With PBEsol ΔSCF on r2SCAN+rVV10 geometries, we obtain for an O atom (in ClH2NOV; bonded to V; accepting 2 H bonds from O) of the adsorbed product of the step O-VOCl2* + NH3 → O-VOCl(NH2)* + HCl (earlier: VOCl3 binds at O-H and loses Cl as HCl) on (101) surface of α-cristobalite SiO2 with a single-silanol density of 4.9 nm⁻² (adsorbate coverage of 0.61 per nm²) (remark: not checked against measurements; the product may have lower forms) a chemical shift ΔEb of the oxygen 1s binding energy relative to oxygen bonded to vanadium in VOCl3 vapour of -1.11 eV. Calculations on an ordered monolayer of the carboxylic acid C12H22O2 (R-COOH → RCOO* + ½ H2, R = undec-10-enyl) on unmodified cobalt (0001) (5.44 × 10¹⁴ molecules/cm², 2 per cell) with BEEF-vdW on rev-vdW-DF2 geometries (remark: this kind of calculation missed its lab check; such changes were mostly too negative) yield a work function shift ΔΦ on coating of -1.02 eV. With r2SCAN on HSE06 geometries, we obtain for iron substituting for gallium in β-Ga2O3 in C2/m, #12 (charge -1, spin 2, on the Ga site with 6 O at a mean 2.00 Å, about Cs symmetry, nucleus: O with 3 Ga at 1.84 to 2.04 Å and 1 Fe at 2.10 Å, 2.1 Å from the atom with the most spin, mean of 3 alike) (remark: in a test radical the isotropic part was over 25% off the all-electron value) a Fermi contact hyperfine coupling a_iso of ¹⁷O of -9.92 MHz and an A_dip(¹⁷O) (A∥ = A_iso + 2A_dip) of -2.03 MHz. With HSE, we obtain for the hafnium-hafnium pair (Hf_Al–Hf_Al) in 2H-AlN (charge -1, spin 1/2, about Cs symmetry, nucleus: Al with 4 N at 1.86 to 1.90 Å, 3.3 Å from the atom with the most spin, mean of 2 alike) an aluminum-27 nuclear quadrupole coupling eQV_zz/h of 2.26 MHz, an asymmetry parameter η of 0.88, a Voronoi spin population of the atom of 0.007 electrons, a s-orbital spin population in the atom's PAW sphere of 0.002 electrons, a p-orbital spin population in the atom's PAW sphere of 0.003 electrons and an integrated d spin density inside the atomic PAW sphere of 0.001 electrons. Calculations on Ag-doped monoclinic Hf0.5Zr0.5O2 (P21/c) with Ag on 6.25% of cation sites and charge-compensating vacancies on 4.69% of O sites (fully relaxed Hf15Zr15Ag2O61 supercell, one special quasi-random structure) with r2SCAN+rVV10 yield a mean static k value at fixed strain of 17.8, a smallest eigenvalue of the static εr tensor at zero strain change of 15.2, a middle principal static relative permittivity at fixed strain of 18.7 and a largest principal static relative permittivity ε^S of 19.5. Calculations on an ordered monolayer of the phosphonic acid C8H19O3P (R-PO(OH)2 → RPO3H* + H*, R = octyl, H* on a surface anion) on unmodified MgO (100) surface (3.79 × 10¹⁴ molecules/cm², 1 per cell) with rev-vdW-DF2 (remark: this kind of calculation missed its lab check; such changes were mostly too negative) yield a vacuum level shift ΔE_vac on coating, excluding band bending of 0.98 eV. Calculations on Ta on Hf's site next to interstitial H in monoclinic HfO2 in P21/c (net spin 1 μB at charge +1 and 0 μB at charge 0, in a metastable form at charge +1) with HSE06 + one-dimensional multiphonon theory (remark: one charge is never the lowest (negative U); a lower electronic state was found; one vibration describes it poorly; other routes probably dominate; such values missed their lab check badly, and real capture can be far faster) yield a σn(T = 300 K) for direct multiphonon capture of an electron at a defect of charge +1 of 3.6e-15 cm², a σn(T = 150 K) for direct multiphonon capture of an electron at a defect of charge +1 of 1.4e-17 cm², a σn(T = 450 K) for direct multiphonon capture of an electron at a defect of charge +1 of 1.9e-14 cm², a Cn (300 K, direct multiphonon capture, defect charge q = +1 before capture) of 3.4e-08 cm³/s and an activation energy of the electron capture cross-section near 300 K, charge state +1 of 0.14 eV. Calculations on perovskite BaTiO3 with 4 Bi for Ba and 4 Sc for Ti in 8 formula units (one quasi-random cell, stress-free, space group Cc) with r2SCAN+rVV10 (remark: not checked against measurements) yield a ⟨Sc–X⟩ bond length of 2.080 Å, a shortest Sc–X bond (X = any bonded atom) of 2.016 Å, an effective coordination number (ECN) of scandium of 5.7, a maximum deviation of scandium from its ideal crystallographic position of 0.23 Å and a maximum deviation of oxygen from its ideal crystallographic position of 0.35 Å. Calculations on the titanium-fluorine pair (Ti_Zr–F_O) in baddeleyite (ZrO2) (charge 0, spin 1/2, on the O site with 3 Zr at a mean 2.09 Å, about C1 symmetry, nucleus: Zr with 7 O at 2.06 to 2.29 Å, 3.38 Å from the atom with the most spin) with r2SCAN on HSE06 geometries yield a Voronoi spin population of the atom of 0.006 electrons. Calculations on a lone Sn ad-atom on Ru(0001) with transition-state theory on r2SCAN+rVV10 (remark: this method missed its lab check on barriers; the program warned about an electronic state) yield a Γ_hop per path in the easiest direction at 25 °C of 1.9e+10 s⁻¹ and a Γ_hop per path in the easiest direction at 100 °C of 4.5e+10 s⁻¹. Calculations on a freestanding Hf0.5Zr0.5O2 membrane with (001) faces and 6 cation layers, derived from the polar oIII polymorph (Pca2_1) (polar direction c, Hf/Zr/Hf/Zr plane sequence, per 26 Å² cell the positive face gains 1 Cl⁻ and the negative face an equal number of H⁺) with LDA on r2SCAN+rVV10 geometries (remark: not checked against measurements; rough, as the bare film leaves this phase) yield a ΔE_rxn per pair of charges added to the faces (clean-slab reference, HCl consumed, exothermic if negative) of -1.686 eV. Calculations on the tin-cadmium pair (Sn_Ga–Cd_Ga) in hexagonal GaN (minimum-energy configuration at every charge state) with HSE (remark: not checked against measurements) yield a change in defect formation energy at -1.5% volumetric strain under hydrostatic deformation, charge state +1, Fermi level at the VBM of 289 meV, a change in defect formation energy at +1.5% volumetric strain under hydrostatic deformation, charge state +1, Fermi level at the VBM of -281 meV, a change in defect formation energy at +2% biaxial strain in the (001) plane for charge state +1, with the Fermi level at the VBM of -604 meV, a strain-induced shift in formation energy for the lowest-energy defect orientation, uniaxial stress along [100], -1% strain, q = +1, EF = E_VBM of 162 meV and a strain-induced shift in formation energy for the lowest-energy defect orientation, uniaxial stress along [100], +1% strain, q = +1, EF = E_VBM of -98 meV. With HSE06 on r2SCAN+rVV10 geometries, we obtain for AlN (wurtzite), Mg content 8.33% and Hf content 8.33% of cation sites ((0001) thin film, +1% epitaxial strain, one Al40Mg4Hf4N48 SQS supercell, lowest unconstrained path found for ferroelectric switching of 48 f.u.) a theoretical band gap Eg (at the transition state) of 3.7 eV. With RPBE//rev-vdW-DF2, we obtain for Mo(CO)6 adsorbed on O-precovered Mo(321) with 10.8 O atoms per nm² (lateral cell area: 1.67 nm²) (remark: the same calculation in rev-vdW-DF2 missed its lab check on clean surfaces; an adsorbed state may be short-lived) an adsorption energy (negative values indicate binding) of 0.27 eV. With HSE06 (partly with r2SCAN force constants) + T-matrix and Boltzmann transport, we obtain for sodium substituting for silicon in zinc-blende Ge0.5Si0.5 in F-43m, #216 (ordered model, charge q = 0, spin moment 1 μB per defect, n_def = 1×10²⁰ cm⁻³) (remark: the same calculation in r2SCAN missed its lab check; leaves out scattering by the defect's spin or reorientation; the change in the bonds probably reaches beyond the atoms calculated; rough, as its spin state depends on the k-points; the real, disordered material conducts heat much less well; rough, as an atom is too loosely held to be harmonic) an average phonon-defect scattering rate at 0.5 THz due to force-constant changes only of 24 ns⁻¹, an average phonon-defect scattering rate at 1 THz due to force-constant changes only of 2.2 ns⁻¹, an average phonon-defect scattering rate at 1.5 THz due to force-constant changes only of 12 ns⁻¹, an average phonon-defect scattering rate at 2 THz due to force-constant changes only of 30 ns⁻¹, an average phonon-defect scattering rate at 3 THz due to force-constant changes only of 96 ns⁻¹ and an average phonon-defect scattering rate at 4 THz due to force-constant changes only of 110 ns⁻¹. With ωB97M-V/SMD//B3LYP-D4, we obtain for the second TS of Si-N bond scission by the OH⁻ ion in aqueous solution (SiF3-N(SiH3)2 cluster model of silicon nitride) (2 further explicit waters, etchant at 1 mol/L, associative path; at this point: Si-N breaks and 2 H transfers) a WBI(Si–N_leaving) of 0.45, an IAO net charge q(Si) of the central atom of 1.98 e and an IAO-derived partial atomic charge on the N being displaced of -1.19 e. With harmonic transition-state theory on r2SCAN+rVV10//rev-vdW-DF2, we obtain for the reaction TiBr4* → TiBr3* + Br* on Al-terminated Al3Ti(110) precovered with 3.6 CH3CH(CH2)CH3 per nm² (lateral cell area: 1.4 nm²) (remark: the same calculation in rev-vdW-DF2 missed its lab check on clean surfaces' barriers; the layer rearranges into a higher form than its reference, and a lower one may exist; may be too fast, as any rise to the separated fragments isn't counted) a log10(sr) at 300 °C, with sr the reactive sticking coefficient without blocking by the layer of -5.7. Calculations on Mg/1T-HfS2 monolayer (single adatom) with HSE06+D3(BJ)//r2SCAN+rVV10 (remark: the same calculation in r2SCAN+rVV10 missed its lab check on metal adatoms; the program warned about an electronic state; may depend on the cell and k-mesh) yield an Eb of the adatom relative to the free atom (negative = bound) of -1.284 eV. Calculations on the formation of TiI3* and SiI* from TiI4* and Si* on the Si/Ti-terminated Ti5Si3 (0001) facet with harmonic transition-state theory on r2SCAN+rVV10//rev-vdW-DF2 (remark: the same calculation in rev-vdW-DF2 missed its lab check on barriers; run without spin, with rev-vdW-DF2's change with spin added; the program warned about an electronic state; only an estimate, as no saddle converged) yield a 200 °C forward rate constant per site at unit coverages, log10(k/s⁻¹) of 5.9, a 300 °C forward rate constant per site at unit coverages, log10(k/s⁻¹) of 7.0, a 400 °C forward rate constant per site at unit coverages, log10(k/s⁻¹) of 7.8 and a log10(k_rev/s⁻¹) at 300 °C, per site at unit coverages of -0.8. With optB88-vdW//rev-vdW-DF2, we obtain for atomic H adsorbed on Si-terminated IrSi(011) (axes b < a < c) precovered with 12.7 H per nm² (1.57 nm² cell) (remark: the same calculation in rev-vdW-DF2 missed its lab check on clean surfaces) a reaction energy of formation from gaseous H2 of -0.19 eV and a change in adsorption energy relative to the clean surface (positive = weaker binding) of 0.10 eV. With rev-vdW-DF2, we obtain for an ordered monolayer of the phosphonic acid C10H6F17O3P (R-PO(OH)2 → RPO3* + H2, R = 1H,1H,2H,2H-perfluorodecyl) on bare Al(111) (3.63 molecules per nm², 1 per cell) (remark: not checked against measurements) a WF of the uncoated surface of 4.30 eV. With HSE, we obtain for iron substituting for yttrium in cubic Y2O3 in Ia-3, #206 (charge 0, spin 5/2, on the Y site with 6 O at a mean 2.28 Å, about S6 symmetry, nucleus: Y with 6 O at 2.24 to 2.34 Å, 3.97 Å from the atom with the most spin, mean of 6 alike) a Voronoi spin population of the atom of 0.003 electrons, a p-orbital spin population in the atom's PAW sphere of 0.002 electrons, an integrated d spin density inside the atomic PAW sphere of 0.002 electrons and a f-electron spin density integrated over the atomic PAW sphere of 0.001 electrons. Calculations on fluorine substituting for oxygen in zircon-type ZrSiO4 (charge 0, spin 1/2, about Cs symmetry, nucleus: Zr with 8 O at 2.12 to 2.31 Å, 3.63 Å from the atom with the most spin) with r2SCAN on HSE06 geometries (remark: hardly checked against measurements for such a metal; this charge is never the stable one; much of the isotropic part may be the PAW potential's error; the isotropic part is numerically unsure by about 3 MHz; the orbital term is left out, and may be large; the isotropic part lacks core polarization; in a test radical the isotropic part was over 25% off the all-electron value) yield a ⁹¹Zr isotropic hyperfine coupling constant of -9.41 MHz. Calculations on the vacancy-yttrium pair (V_O–Y_Al) in corundum (Al2O3) (charge -1, spin 1/2, about C1 symmetry, nucleus: Al with 5 O at 1.88 to 2.07 Å, 2.87 Å from the atom with the most spin) with DD-PBE0 on HSE06 geometries (remark: the isotropic part lacks core polarization) yield an isotropic component of the aluminum-27 hyperfine interaction of 422 MHz and an axial part b of the aluminum-27 hyperfine interaction (A∥ = A_iso + 2b) of 15.4 MHz. With r2SCAN with half a core hole, we obtain for an O atom (neighbours Ga at 1.86 Å (which has 4 O), In at 2.06 Å (4 O), In at 2.14 Å (5 O)) in amorphous In-Ga oxide (In:Ga = 1:2) (defect-free, quenched sample 8, 1 eV broadening, energy scale calibrated to ZnO's measured peak) (remark: not checked against measurements; a learned potential made the glass) an O K-edge XANES peak height (absolute cross section, peak 1 of 3) of 0.96 Mb, an O K-edge XAS peak cross-section (peak 2 of 3) of 0.96 Mb and an O K-edge absorption cross section at the 3rd of 3 peaks of 0.69 Mb. With DD-PBE0, we obtain for H_i defect in amorphous In-Hf oxide, cation ratio In:Hf = 5:1 (EF at CBM, ½H2 as reference state, 155-atom structure no. 2) (remark: a learned potential made the glass; the activation energy is too high, to judge by measurements on In-Ga-Zn oxides) an E_f + Em (lowest formation energy, long-range migration barrier), q = +1 of 0.61 eV. With r2SCAN with HSE06 band edges, we obtain for hydrogen substituting for arsenic in ordered AlSb0.125As0.875 in F-43m, #216 (ordered alloy, 24g, Al×4 at 2.47 Å on average) (remark: a charge may not be stable) a lower limit of the stable charge states of -1 e. With r2SCAN on r2SCAN+rVV10 geometries, we obtain for the reaction Si-N + HCl → Si-Cl + H-N of one molecule with one Si-N bond in a-SiCN:H with 21 at.% H (modeled as Si46N32C26H28) (single representative site, d(Si–N) = 1.73 Å, attacked Si coordination: 2 N + 2 C, leaving N coordination: 3 Si, ∠Si–N–Si = 121° and 122° to the breaking bond) (remark: barely checked against measurements; the glass is a bond-switching model; this glass's gap and easiest reactions may be those of defects; probably about 0.2 eV too low, to judge by coupled cluster on molecules; the attacked bond doesn't fully break) a reaction barrier measured from the free molecule and the empty glass of 2.31 eV and an activation energy Ea from the lowest-energy pre-reaction state at the bond of 1.02 eV. With ωB97M-V/C-PCM//B3LYP-D4, we obtain for the breaking of the Hf-O bond in a cluster model of HfO2, Hf(OH)3-OHf(OH)3, on reaction with OH⁻ in the aqueous phase (4 extra explicit H2O, [etchant] = 1 M, hydrolysis pathway) (remark: this method missed its lab check; includes the metal's uptake of water; the metal may hold too few waters; forms with a further bridge, which can be much lower, were left out) a ΔG(separated reactants → reactant complex) at 25 °C of -210.4 kJ mol⁻¹, a ΔGTS relative to the free reactants for Hf–O bond scission at 25 °C of -157.1 kJ mol⁻¹ and a free energy of the product complex with respect to the isolated reactants at 25 °C of -192.3 kJ mol⁻¹. With RPBE on r2SCAN geometries, we obtain for Fe_i diffusion in ZrB2 in P6/mmm, #191 a μ(Fe) in the lowest-energy state of 0.67 Bohr magnetons. Calculations on a freestanding HfO2 membrane with (001) faces and 6 cation layers, derived from the monoclinic P21/c polymorph (2×1 cell, bare, 2 Nd_Hf + 1 V_O per 53 Å² cell, dopants in the second cation layer) with one-shot HSE06 on r2SCAN+rVV10 orbitals and geometries (remark: not checked against measurements) yield a Nd dopant solution energy vs. hexagonal Nd2O3 taken in and monoclinic HfO2 expelled of 0.576 eV per Nd. With r²SCAN, we obtain for an O atom (bonded to 3 In; 3.91 Å from the defect) at an O vacancy holding one H (charge +1; as H on metal; the missing O was bonded to 3 In; nearest metals In at 2.1 Å, In at 2.3 Å, In at 2.4 Å, Zn at 3.1 Å and In at 3.8 Å) in amorphous oxide of In and Zn in the atomic ratio 5:1 (remark: such values missed their lab check; a learned potential made the glass) a nuclear quadrupole coupling constant C_Q of ¹⁷O of 3.46 MHz and an electric field gradient asymmetry parameter of 0.56.